Calculated properties

We ran DFT (PBEsol) on Mo2NiAl3 (space group R-3m) and found that its elastic stiffness c33 is 421.4 GPa, its elastic stiffness c44 is 124.3 GPa, its νH is 0.222, its longitudinal wave velocity of the polycrystalline aggregate is 7.324 km s⁻¹, its polycrystalline shear wave velocity is 4.377 km s⁻¹ and its ΘD (elastic) is 604.0 K.

We ran hybrid DFT (HSE06) on Cu2CdGeTe4 (space group I-42m) (on the lattice of Cu2CdSnTe4) and found that its calculated direct band gap is 0.493 eV.